Simulation summary

When S incorporated on the N sublattice (SN) (site 1 of 2) in β-Si3N4 in P63/m (1 in 24) is calculated with GGA-PBE, the net spin moment of the cell is 1 μB and the largest spin moment on one atom is 0.039 μB.
We ran PBE+D3(BJ) on P incorporated on the Se sublattice (PSe) (site 3 of 3) in In2Ga2Se3Te in P3m1 (16.7% P) (remark: doubtful) and found that its net spin moment of the cell is 0.102 μB and its largest spin moment on one atom is 0.024 μB.
When Hf incorporated on the Ta sublattice (HfTa) in M'-YTaO4 (1 in 4) is calculated with GGA-PBE, the net spin moment of the cell is 0.990 μB and the largest spin moment on one atom is 0.182 μB.
We ran GGA-PBE on Bi substituting for Se in a sheet of SiSSe (1 in 12) (remark: doubtful) and found that its net spin moment of the cell is 0.945 μB.
We ran PBE+D3 on Li incorporated on the Zn sublattice (LiZn) in ordered Mg0.75Zn0.25O in Pmm2 (under +0.75% of biaxial strain in the (010) plane ({0001} on the underlying hexagonal axes), 1 in 4) (remark: doubtful) and found that its net spin moment of the cell is 0.481 μB and its largest spin moment on one atom is 0.106 μB.
We ran r2SCAN+rVV10 on Bi incorporated on the Sr sublattice (BiSr) in strontium hafnium oxide (SrHfO3) in Imma (1 in 6) (remark: doubtful) and found that its net spin moment of the cell is 0.500 μB and its largest spin moment on one atom is 0.208 μB.
When Al incorporated on the Sn sublattice (AlSn) in ordered Ge1.5Sn1.5N4 in R-3m (1 in 6) is calculated with GGA-PBEsol, the net spin moment of the cell is 0.919 μB and the largest spin moment on one atom is 0.057 μB.
When Te incorporated on the I sublattice (TeI) (next to 3 Ni) in a sheet of iron nickel iodide (FeNiI4) (4.17% Te) is calculated with revPBE, the net spin moment of the cell is 33.09 μB and the largest spin moment on one atom is 3.408 μB.
When a neutral Mo-site vacancy (VMo) (site 1 of 4) in ordered MoSe0.5Te1.5 in P3m1 (36-atom cell) is calculated with optB88-vdW (remark: doubtful), the net spin moment of the cell is 0.410 μB and the largest spin moment on one atom is 0.034 μB.
When a neutral Li vacancy (site 2 of 2) in Li2TaNbO6 in R3 (40-atom cell) is calculated with GGA-PBEsol, the net spin moment of the cell is 0.999 μB and the largest spin moment on one atom is 0.082 μB.
We ran r2SCAN+D3(BJ) on a neutral Cd vacancy (next to 2 Cl and 4 I) in Cd2I3Cl in R-3m (24-atom cell) and found that its net spin moment of the cell is 1.998 μB and its largest spin moment on one atom is 0.307 μB.
When a neutral Al-site vacancy (VAl) (6-fold site) in andalusite (Al2SiO5) (32-atom cell) is calculated with GGA-PBE, the net spin moment of the cell is 3 μB and the largest spin moment on one atom is 0.639 μB.
When Ga incorporated on the Si sublattice (GaSi) in PbSi2C3 in Imm2 (1 in 10) is calculated with PBEsol+D3(BJ) (remark: doubtful), the net spin moment of the cell is 0.000 μB and the largest spin moment on one atom is 0.000 μB.
When a neutral Al-site vacancy (VAl) (site 4 of 6) in Al3AsSb2 in P3m1 (36-atom cell) is calculated with GGA-PBEsol (remark: doubtful), the net spin moment of the cell is 0.009 μB and the largest spin moment on one atom is 0.001 μB.
We ran GGA-PBE on a neutral Mn vacancy in perovskite RbMnF3 in Pm-3m (30-atom cell) and found that its net spin moment of the cell is 3 μB and its largest spin moment on one atom is 4.068 μB.
When Ag incorporated on the Zn sublattice (AgZn) (site 1 of 2) in lead zinc oxide (Pb2ZnO3) in P4mm (1 in 4) is calculated with optB88-vdW (remark: doubtful), the net spin moment of the cell is 0.373 μB and the largest spin moment on one atom is 0.135 μB.
We ran GGA-PBEsol on a neutral Sn-site vacancy (VSn) (site 1 of 2) in magnesium zinc tin oxide (MgZnSn2O6) in R3 (40-atom cell) and found that its net spin moment of the cell is 4 μB and its largest spin moment on one atom is 0.471 μB.
When O substituting for Si in diamond cubic Si in Fd-3m (1 in 54) is calculated with AM05 (remark: doubtful), the net spin moment of the cell is 0.248 μB and the largest spin moment on one atom is 0.132 μB.
When Re incorporated on the Mo sublattice (ReMo) (site 2 of 2) in ordered W0.25Mo0.75S2 in P-6m2 (1 in 12) is calculated with PBE+D3(BJ) (remark: doubtful), the net spin moment of the cell is 0.500 μB and the largest spin moment on one atom is 0.159 μB.
When a neutral Al vacancy (next to 1 As and 3 P) in Al2PAs in R3m (28-atom cell) is calculated with GGA-PBEsol (remark: doubtful: the moment doesn't fit the electron count, so bands are partly filled on this k-mesh), the net spin moment of the cell is 1.665 μB and the largest spin moment on one atom is 0.144 μB.
We ran PW91 on C incorporated on the N sublattice (CN) (site 3 of 3) in yttrium scandium nitride (YSc2N3) in P-3m1 (5.56% C) (remark: doubtful) and found that its net spin moment of the cell is 0.001 μB and its largest spin moment on one atom is 0.000 μB.
We ran DFT-LDA on In incorporated on the Zr sublattice (InZr) in barium zirconium tin oxide (Ba2ZrSnO6) in P4/mmm (1 in 4) (remark: doubtful) and found that its net spin moment of the cell is 0.275 μB and its largest spin moment on one atom is 0.025 μB.
When a neutral I-site vacancy (VI) in ordered Cs0.5Rb0.5I in R-3m (28-atom cell) is calculated with GGA-PBE (remark: doubtful: the moment doesn't fit the electron count, so bands are partly filled on this k-mesh), the net spin moment of the cell is 0.773 μB and the largest spin moment on one atom is 0.005 μB.
We ran LAK on a neutral Nb vacancy in TaNbO5 in C2/m (28-atom cell) and found that its net spin moment of the cell is 1 μB and its largest spin moment on one atom is 0.389 μB.
We ran rev-vdW-DF2 on a neutral Mo vacancy (site 1 of 2) in W2Mo2S7Se in P3m1 (36-atom cell) (remark: doubtful: the moment doesn't fit the electron count, so bands are partly filled on this k-mesh) and found that its net spin moment of the cell is 0.780 μB and its largest spin moment on one atom is 0.090 μB.
When Si incorporated on the P sublattice (SiP) in BaZrP2O8 in P-3m1 (1 in 6) is calculated with GGA-PBE, the net spin moment of the cell is 0.998 μB and the largest spin moment on one atom is 0.398 μB.
We ran PBE+D3(BJ) on N substituting for O (site 4 of 5) in SiO2 in C2 (1 in 16) and found that its net spin moment of the cell is 1 μB and its largest spin moment on one atom is 0.513 μB.
We ran PBE+D3(BJ) on Pb incorporated on the In sublattice (PbIn) in indium aluminum gallium nitride (InAl3Ga2N6) in Cm (1 in 4) (remark: doubtful: the moment doesn't fit the electron count, so bands are partly filled on this k-mesh) and found that its net spin moment of the cell is 0.889 μB and its largest spin moment on one atom is 0.202 μB.
We ran GGA-PBE on Pb incorporated on the Sb sublattice (PbSb) (site 2 of 2) in a sheet of Bi2Sb2SeSTe4 (1 in 4) (remark: doubtful) and found that its net spin moment of the cell is 0.449 μB and its largest spin moment on one atom is 0.034 μB.
When a neutral N vacancy (next to 1 Al and 3 B) in AlBN2 in P3m1 (36-atom cell) is calculated with GGA-PBE, the net spin moment of the cell is 1 μB and the largest spin moment on one atom is 0.262 μB.
When Y incorporated on the Ca sublattice (YCa) in fluorite CaF2 (1 in 8) is calculated with GGA-PBE (remark: doubtful: the moment doesn't fit the electron count, so bands are partly filled on this k-mesh), the net spin moment of the cell is 0.531 μB and the largest spin moment on one atom is 0.156 μB.
We ran r²SCAN on a neutral H interstitial (H_i) in scandium aluminum nitride (ScAl2N3) in P-3m1 (36-atom cell) (remark: doubtful) and found that its net spin moment of the cell is 1 μB.